Simulation summary

- clean Ru(0001) surface, C atom (in C8H10ORu; bonded to O and Ru, and to 2 Ru of the surface) of reacted RuCpEt(CO)2 (split into C8H10ORu (on Ru) and CO (on Ru)), θ = 0.99 nm⁻²: r2SCAN on r2SCAN+rVV10 geometries (remark: other products may be lower) Bader charge of C (ground state) 0.65 e, Bader charge of C (with the core hole, counting its charge) -0.05 e, adsorbate's gain of Bader electrons with the core hole (which overstates the charge transfer) 1.03
- a-SiO2 (4.1 Si-CH3/nm²), C atom (in a molecule with no bond to the surface; bonded to 2 H and 2 C; one of 2 alike) of intact adsorbed BuPO3H2, θ = 0.69 nm⁻²: r2SCAN on r2SCAN+rVV10 geometries (remark: one small patch, and a learned potential made the glass) Bader charge of C (ground state) 0.06 e, Bader charge of C (with the core hole, counting its charge) -1.05 e, adsorbate's gain of Bader electrons with the core hole (which overstates the charge transfer) 0.04, range of the initial-state C 1s shifts over the like atoms (highest less lowest) 0.09 eV